DFT results

Formula, Space group, System, Method, Formation energy [eV/atom], measured
Zn2PN3, Cmc21, -, DFT-r2SCAN, -0.55, -
rhombohedral Sr2RhGe, "R3m, rhombohedral", -, r2SCAN+rVV10, -0.56, -
trigonal Pb2Bi2Se2S3, "P-3m1, trigonal", -, r2SCAN+rVV10, -0.55, -
HfV2O6, C2/m, -, r2SCAN+U, -2.89, -
tetragonal Cu2As, "P4/nmm, tetragonal", -, DFT-r2SCAN, 0.01, -
Sn(O0.979Te0.021)2, "P4_2/mnm, tetragonal", disordered solid solution, DFT-r2SCAN, -1.75, -
rhombohedral Ag2TcCl6, "R-3, rhombohedral", -, r2SCAN+rVV10, -0.91, -
TiO2(B), "C2/m, monoclinic", -, DFT-r2SCAN, -3.33, TiO2 (phase not stated): formation enthalpy -3.15 eV/atom (298 K)